Computed values

| compound | space group | case | method | remark | theoretical energy band gap [eV] | measured |
|---|---|---|---|---|---|---|
| HgCP2 | P21/c, No. 14 | - | optPBE-vdW | - | 1.03 | - |
| LaYRu2Co2B4 | C222 | +1.5% uniaxial strain along [100] | HSE06 | - | 0.00 | - |
| Hf3SSeTe4 | P3m1, No. 156 | - | HSE06 | - | 0.00 | - |
| B2PSb | Pmc21 | - | LDA | - | 0.28 | - |
| CaLuNO | Pmma, No. 51 | - | r2SCAN-L | - | 1.58 | - |
| Cd3Mg3S2Se4 | P-3m1, No. 164 | - | HSE06 | - | 1.41 | - |
| W2VMo | Fm-3m, No. 225 | - | TPSS | - | 0.00 | - |
| In2O3 | P31c | - | LDA | doubtful: the gap is so narrow that the bands may be crossed or inverted | 0.13 | In2O3 (Ia-3): band gap = 2.7 eV (300 K, indirect) |
| Sc4N2O3 | C2/m, No. 12 | - | HSE06 | - | 3.15 | - |
| ZrSnPtS6 | P3m1 | - | LDA | - | 0.54 | - |
| Cd4Se3O | Cm, No. 8 | - | HSE06 | - | 0.66 | - |
| Mn2CuSi | P4/mmm, No. 123 | - | PBEsol+DMFT | - | 0.00 | - |